defect chalcopyrite ZnGa2Se4 (I-4, No. 82)
functional: HSE06+D3
enthalpy of formation: -0.8 eV/atom